Computed values

crystal; symmetry; theory; lightness (L*); a* value; CIE b*; CIELAB chroma C*
Sr₂NiAuSn₄; Amm2, No. 38; DFT (r2SCAN); 73; 2; -2; 3
Zr₅Sn₃B; P6₃/mcm, No. 193; DFT (r2SCAN); 77; -3; 3; 4
TiMnRuRh; F4̄3m, No. 216; DFT (r2SCAN); 80; 0.00; 0.00; 0.00
Nb₆WRh; Pm3̄, No. 200; DFT (r2SCAN); 85; 0.00; 3; 3